Calculated properties

r2SCAN+rVV10 predicts that La5GeSe4 (I4/m) has a modulus of elasticity in shear of 39.0 GPa, a Young's modulus E of 99.0 GPa, a Poisson's ratio of 0.27, a ρ of 6.27 g/cm^3, a bulk modulus of elasticity of 71.8 GPa and a Ranganathan–Ostoja-Starzewski anisotropy index of 2.0.

r²SCAN predicts that Y2NiAs (Amm2) has a modulus of elasticity in shear of 53.8 GPa, a Young's modulus E of 135 GPa, a Poisson's ratio of 0.25, a ρ of 6.06 g/cm^3, a bulk modulus of elasticity of 90.7 GPa and a Ranganathan–Ostoja-Starzewski anisotropy index of 0.16.

r²SCAN predicts that FeNi5Zn2 (I4/mmm) has a modulus of elasticity in shear of 85.6 GPa, a Young's modulus E of 223 GPa, a Poisson's ratio of 0.30, a ρ of 8.86 g/cm^3, a bulk modulus of elasticity of 185 GPa and a Ranganathan–Ostoja-Starzewski anisotropy index of 1.5.

r²SCAN predicts that Sr2Pb2HoCu3O8 (P21/c) has a modulus of elasticity in shear of 45.9 GPa, a Young's modulus E of 120 GPa, a Poisson's ratio of 0.31, a ρ of 7.81 g/cm^3, a bulk modulus of elasticity of 103 GPa and a Ranganathan–Ostoja-Starzewski anisotropy index of 1.0.